Simulation summary

When ScHf2N3 in P-3m1 is calculated with r2SCAN, the enthalpy of formation is -2.04 eV/atom.

When BiI6InRb2 in R3 is calculated with HSE06, the enthalpy of formation is -1.05 eV/atom.

When Ge4La6PdPt3 in C2 is calculated with PET-MAD-S 1.6 (machine-learned potential), the enthalpy of formation is -1.08 eV/atom.

We ran rVV10 on Te3Zr in P2_1/m and found that its enthalpy of formation is -0.65 eV/atom.

We ran HSE06 on Al2As2Sr in P6_3/mmc (remark: doubtful: it includes the strain energy of another functional's geometry) and found that its enthalpy of formation is -0.80 eV/atom.

We ran MS1 on AsLa2Se in I4_1/amd (remark: doubtful: it includes the strain energy of another functional's geometry) and found that its enthalpy of formation is -1.92 eV/atom.

We ran HSE06 on Mg2Y2Cu in Ibam (remark: doubtful: it includes the strain energy of another functional's geometry) and found that its enthalpy of formation is -0.12 eV/atom.

When Zr3Pt3Al2Ga in Amm2 is calculated with PET-OMAD-S (machine-learned potential), the enthalpy of formation is -1.04 eV/atom.